{"compound": "VMoN(100) surface", "space_group": "P4/nmm, #129", "system": "film 5.8 angstroms in thickness", "method": "HSE06", "remark": "doubtful: this k-mesh is coarse for a metal", "work function [eV]": 3.90}
{"compound": "ullmannite-type IrBiSe(001) surface", "system": "film 9.4 angstroms in thickness", "method": "HSE06", "calculated band gap [eV]": 0.46}
{"compound": "Cu2HfS3(010) surface", "space_group": "P2_1/m, #11", "system": "film 3.6 angstroms in thickness", "method": "r2SCAN+D3(BJ)", "calculated smallest direct gap [eV]": 1.347}
{"compound": "Cu2HgGeSe2Te2(110) surface", "space_group": "Fmm2, #42", "system": "film 14.9 angstroms in thickness", "method": "HSE12", "remark": "doubtful", "calculated smallest direct gap [eV]": 0.759}
{"compound": "BeCd4Te5", "space_group": "Imm2, #44", "method": "HSE06", "volume [Å³ per atom]": 32.4}
{"compound": "CsHgBiF6", "space_group": "P312, #149", "method": "HSE06", "formation energy [eV per atom]": -2.22}
{"compound": "La3AuGa3Ge2(10-10) surface", "space_group": "P-62m, #189", "system": "film 18.9 angstroms in thickness", "method": "PBEsol", "density of states within about 0.2 eV of the Fermi level [states/eV per atom]": 0.469}
{"compound": "CaTl2HgF6", "space_group": "P1, #1", "system": "V_F[0] defect (site 5 of 6), 30-atom simulation cell", "method": "DD-r2SCANH", "calculated gap between filled and empty levels [eV]": 2.607, "net spin moment of the cell [μB]": 1, "largest spin moment on one atom [μB]": 0.281}